Crystal	Space group	System	Functional	Remark	Result
β-ZrF4(-111)	-	reaction ZrCl* + F* + HCl(g) → ZrCl2* + HF(g) at a top Zr atom (originally bonded to 6 F), 1.80 nm² cell	ωB97M-V//r2SCAN+rVV10	not checked against measurements	ΔE of ligand uptake 0.52 eV
OH-terminated amorphous SiO2 (4.1 OH nm⁻²)	-	bis(cyclopentadienyl)dihydridomolybdenum adsorbed, 1.45 nm² surface unit cell, gas-phase pressure of 10 Pa	transition-state theory on ωB97M-V//r2SCAN+rVV10	not checked against measurements; one patch of a glass that a learned potential made; the slab has a lower form	lg θeq for molecular adsorption at 250 °C, with no reactions considered -1.7
initially unpassivated tungsten (110) surface with chlorine adsorbed to an areal density of 14.2 atoms/nm²	-	reaction HCl(g) → Cl(surface) + 1/2 H2(g), surface area of 0.85 nm² per cell	RPBE//r2SCAN+rVV10	r2SCAN+rVV10 missed its lab check; a rebuilt layer, which a real surface needn't reach	integral reaction energy at this coverage, averaged from zero coverage -0.64 eV
MeSO3H adsorbed on hydroxylated anatase TiO2(001), with 4.7 terminal OH per nm²	-	coverage 0.78 per nm², reacted: split into CH3SO3 (on Ti) and H (on O), 1 O-H bond opened	rev-vdW-DF2//r2SCAN+rVV10	not checked against measurements; the real surface's reconstruction is left out; other products may be lower	energy of reactive adsorption from the gas phase, negative for exothermic adsorption -1.25 eV
amorphous multicomponent oxide with In, Ga and Zn cations in a mole ratio of 1:3:6	-	O atom (bonded to 1 Ga and 3 Zn; 3.92 Å from the defect) at interstitial H (charge -1; as H on metal; nearest metals Zn at 1.7 Å, Zn at 1.7 Å, Zn at 2.9 Å, Ga at 3.0 Å and Zn at 3.3 Å)	DFT (r2SCAN)	not checked against measurements; a learned potential made the glass; usually not the lowest form at this charge; includes a lasting rearrangement of the glass; without the cell's charged background, about 0.2 eV higher per unit of positive charge; with the core hole its sign may differ	initial-state chemical shift of the O 1s binding energy from its mean in the defect-free film -0.05 eV; initial-state O 1s core-level shift (CLS) from the same atom's binding energy in the pristine structure -0.14 eV
Si(100)(2×1) with two H atoms per dimer (one on each Si)	-	etch step (*Si)2(*SiH)SiBr + H2O(g) → (*Si)2SiBr(OH) + *SiH2 (H2O breaking the Si-Si dimer bond), simulation cell of 1.18 nm²	r2SCAN+rVV10	-	Si-O distance at the transition state (a bond that the reaction forms) 1.85 Å; Si-H distance at the transition state (a bond that the reaction forms) 2.03 Å; oxygen–hydrogen separation in the transition state for the bond that breaks 1.06 Å; TS bond distance of the Si–Si bond cleaved in the reaction 3.12 Å; TS imag. freq. (lower limit) 354 1/cm
SiMe2Cl2 adsorbed on bare Ru(0001)	-	coverage 0.99 per nm², intact	rev-vdW-DF2	the same calculation in r2SCAN+rVV10 missed its lab check; at best metastable, as a reacted form is lower in r2SCAN+rVV10	E_slab+ads − E_slab − E_ads,free -0.71 eV
a-Ga-Zn-O (cation ratio Ga:Zn = 5:1)	-	O atom (of a hydroxyl; neighbours Ga at 1.88 Å (which has 5 O), Zn at 2.20 Å (5 O); H at 0.964 Å; 0.96 Å from the defect) at interstitial H (charge -1; as a hydroxyl; nearest metals Ga at 2.6 Å, Zn at 2.7 Å, Ga at 3.1 Å, Ga at 3.2 Å and Ga at 3.3 Å)	r2SCAN ΔSCF	a learned potential made the glass; metals trap two of the electrons, and in HSE06 such forms are almost never as stable as charge +1; includes a lasting rearrangement of the glass; without the cell's charged background, about 0.2 eV higher per unit of positive charge	core-electron binding energy shift ΔCEBE of O 1s from the O mean in the defect-free film -0.14 eV
missing O atom with 2 H atoms added, near the boundary of amorphous HfO2 on amorphous InGa3Zn2O8	-	within non-crystalline InGa3Zn2O8, 6.3 Å from interface no. 1	hybrid DFT (HSE06)	one site in one model; the glass itself may hold the carrier; the passivant doesn't stay bonded at the defect; a nearby site is lower; a lower state of another sort isn't counted; the defect moves or rebonds away from this site; includes a wider rearrangement of the stack; this method missed its lab check	ε(+4/+2) − E_VBM, a-InGa3Zn2O8 2.38 eV
cubic PbCdLi2	Fm-3m	at the r2SCAN equilibrium geometry	LAK + Boltzmann transport with a constant relaxation time	the same calculation in r2SCAN missed its lab check on Hall coefficients for a constant mean free path; the mean Hall coefficient's sign depends on the scattering that is assumed	initial slope dρ_H/dB of the ordinary Hall resistivity at 295 K (negative if electron-like) -0.462 ×10⁻¹⁰ m³/C
the reaction CH3NH* → CH3* + NH* on Sc/Si-terminated ScSi(010) (axes c < a < b)	-	-	harmonic transition-state theory on RPBE//rev-vdW-DF2	-	base-10 logarithm of the forward reaction rate constant in s⁻¹ at 200 °C -5.9; base-10 logarithm of the forward reaction rate constant in s⁻¹ at 300 °C -2.5; base-10 logarithm of the forward reaction rate constant in s⁻¹ at 400 °C -0.1
2H-WSe2	P63/mmc	I on Se's site	hybrid DFT (HSE06)	-	distance between I and its nearest neighbor W in the 0 charge state 2.74 Å; off-center displacement of I (charge state 0) 0.27 Å
the reaction TiCpCl3* → TiCpCl2* + Cl* on Al-terminated Al3Ti(110)	-	-	r2SCAN+rVV10//rev-vdW-DF2	this method puts whole depositions too far uphill; may include the slab's own magnetism	reaction energy relative to isolated adsorbed species, without coadsorbate interactions -0.87 eV
Ir2Si-terminated MnP-type IrSi(101) / 7.3 F atoms per nm² / Ir2Si-terminated MnP-type IrSi(101) junction	-	from the lower lead upward, close-packed rows aligned, the leads mutually twinned	LAK + Landauer transport	the same calculation in r2SCAN missed its lab check on sharp joins of pure metals; an idealized interface; may not be converged; a lower structure may exist	resistance–area product (RA) 9.66 fΩ m²; average electron reflection coefficient 69.5 %; Landauer conductance divided by cross-sectional area 0.07193 ×10¹⁵ S/m²
In on Sn's site in free-standing monolayer SnS (puckered)	-	-	rev-vdW-DF2	-	most stable charge state for EF at midgap -1 e
θ-tantalum nitride	P-6m2	vacancy-assisted diffusion of substitutional Ge on Ta sites, path: the lowest for long-range travel within one plane	DFT (r2SCAN)	a rival form or path lies close; not checked against measurements	lowest eigenvalue of the saddle-point elastic dipole tensor relative to the orientation-averaged ground state (positive for lattice expansion) 5.1 eV; middle eigenvalue of ΔP = P_saddle − ⟨P_ground state⟩, with ⟨ ⟩ the average over orientations (positive for lattice expansion) 7.0 eV; maximum eigenvalue of the elastic dipole difference P_saddle − ⟨Pgs⟩, with ⟨ ⟩ the average over orientations (positive = expansive) 12.9 eV
gaseous RuOI	-	name: iodooxoruthenium	ωB97M-V//ωB97X-D3(BJ)	a ground state's spin is unsure; spin-contaminated; lacks the spin-orbit correction	proportion of I 5p character in the vertically ionised molecular orbital 74 %; proportion of Ru 4d character in the vertically ionised molecular orbital 20 %; proportion of O 2p character in the vertically ionised molecular orbital 6 %; rms radius of the hole orbital for vertical ionization 1.8 Å
gas-phase reaction SiH3(tBu) → SiH2 + isobutane	-	-	PBE0-D3(BJ)	the same calculation in ωB97M-V missed its lab check	single-step barrier height in enthalpy at 298 K 273.3 kJ mol⁻¹; entropy change from reactants to transition state at 298 K and 1 bar, one step 13 J/(mol K)
gas-phase dissociation SiF3(SMe)⁻ (in loosely held pieces) → SiF2(SMe)⁻ + F	-	-	ωB97M-V//ωB97X-D3(BJ)	not checked against measurements	0 K dissociation energy 5.22 eV
interstitial chromium within the layer of free-standing single-layer 2H-WS2	-	-	r2SCAN+rVV10	the same atoms are lower as another defect; not checked against measurements	zero-charge defect formation energy, bcc chromium metal reservoir 4.84 eV
zinc-blende GeSi	F-43m	H on Ge's site	hybrid DFT (HSE06)	-	acceptor level (0/-) above Ev 0.39 eV; acceptor level (0/-) below Ec 0.70 eV
tantalum atom replacing molybdenum in a free-standing 2H-MoTe2 monolayer	-	-	dielectric-dependent range-separated hybrid r2SCAN	such values missed their lab check	acceptor level (0/-) above Ev 0.71 eV; acceptor level (0/-) below Ec 1.19 eV; defect level ε(0/-1) with respect to the vacuum level -4.69 eV
InGaZnO4 in the amorphous phase	-	11 O atoms (those within 4 Å of the defect) at an O vacancy (charge +2; the missing O was bonded to 2 Ga and 1 Zn; nearest metals Ga at 2.3 Å, Zn at 2.4 Å, Ga at 2.4 Å, Ga at 3.1 Å and In at 3.5 Å)	DFT (r2SCAN)	not checked against measurements; a learned potential made the glass; without the cell's charged background, about 0.2 eV higher per unit of positive charge	mean O 1s binding energy shift in the initial-state approximation, relative to the same atoms without the defect 0.29 eV
beta-silicon nitride	P63/m	Re_{Si} defect, spin state with total moment 1 μB for defect charge -4 and 2 μB for defect charge -5, metastable form of the defect at charge -5	HISS	one charge is never the lowest (negative U); an unsure charge correction; such barriers missed their lab check, and real ones can be far lower	classical barrier to electron trapping by the defect in charge state -4, from configuration-coordinate curves 0.12 eV; Marcus barrier height for electron trapping at the defect with charge -4 0.12 eV
SiCl4 on the fluorinated α-Al2O3 (1-102) face with 8.2 on-top F and 8.2 bridging F per square nanometre	-	coverage 0.82 per nm², reacted: split into SiCl3 (on F) and Cl (on Al), 1 Si-Cl bond opened	r2SCAN+rVV10	not checked against measurements; the surface is metastable, as it has a lower form; other products may be lower	energy of reactive adsorption from the gas phase, negative for exothermic adsorption -1.90 eV
freestanding HfO2 membrane with (010) faces and 6 cation layers, derived from the polar oIII polymorph (Pca2_1)	-	polar axis along c, 3 H2O adsorbed on each surface per 26 Å² cell	one-shot HSE06 on r2SCAN+rVV10 orbitals and geometries	not checked against measurements; some molecules are loosely bound and turn easily; sensitive to the arrangement of H; the k-mesh can miss a band edge	surface ionization potential on the side where the vacuum level lies higher 7.28 eV; ionisation potential referenced to the lower of the two faces' vacuum levels 7.24 eV; electron affinity of the surface with the higher vacuum level 0.97 eV; EEA on the low-vacuum-level side of the slab 0.93 eV; calculated bandgap (counting any surface states) 6.3 eV
YAG (Y3Al5O12)	Ia-3d	Ni on Al's site, on the 16a site with 6 O neighbours at a mean 1.92 Å	r2SCAN with HSE06 band edges	such peaks were too low in GaN; this method missed its lab check on levels	vertical emission energy for radiative electron capture by the 0 state 2.40 eV
the gas-phase reaction CoMe(CO)4 → Co(CO)4 + Me	-	-	a collision-limit estimate on ωB97M(2)//PBE0-D3(BJ)	not checked against measurements; far from the other functionals	log10(k∞,max/s⁻¹) at 200 °C -6.4; log10(k∞,max/s⁻¹) at 300 °C -2.0; log10(k∞,max/s⁻¹) at 400 °C 1.1
reaction CN* → C* + N* on Si-terminated TiSi(210) (axes b < c < a)	-	-	rev-vdW-DF2	-	dTS(C-N), breaking bond 1.98 Å; ν_imag of the transition state (magnitude, slab frozen) 479 1/cm; Bader charge on the adsorbate in the transition state (net) -2.59 e; zero-point energy contribution to the forward activation barrier -0.06 eV
gas-phase dissociative ionization e⁻ + Ir(iPr-amd) → Ir⁺ + iPr-amd + 2 e⁻	-	iPr-amd: N,N'-diisopropylacetamidinato	PBE0-D3(BJ)//ωB97X-D3(BJ)	not checked against measurements; a ground state's spin is unsure	0 K thermochemical limit for the reaction 11.94 eV
Sb substituting for Si at the coincidence interface of Si-terminated CoSi2(111) with N-terminated WC-type TaN(0001)	-	substituting for Si 2.0 Å from the interface plane, one solute atom per 0.86 nm², matched at 7:12 surface cells, rotated by 10.9°, TaN strained by -2.2% and -2.2%	DFT (r2SCAN)	not checked against measurements; an idealized interface, with no sites tried inside the TaN; a lower structure may exist; the clean interface may be only metastable	ΔE_seg from a substitutional site in bulk CoSi2 (negative = attractive) -0.42 eV
Cu2O(100) with 5.6 bridging OH per 100 Å² (model for the native oxide on copper)	-	reaction AlMe3 → C3H8Al* + H* (by C-H scission; AlMe3 = trimethylaluminium), 1.43 nm² surface unit cell, gas-phase pressure of 10 Pa	transition-state theory on r2SCAN+rVV10	this method missed its lab check on sticking probabilities; a lower path may exist; with estimated vibrations	log10 A (s⁻¹), reaction from the adsorbed state, 250 °C 12.8; log10 of the surface reaction rate constant relative to the adsorbed state, k in s⁻¹, T = 250 °C 0.8